DFT results

Crystal, Space group, Functional, States at the Fermi level per eV per atom of its element (Nd 5d), States at the Fermi level per eV per atom of its element (Mn 3d)
NdMn₁₂, I4̄m2, DFT (r2SCAN), 0.79, 0.31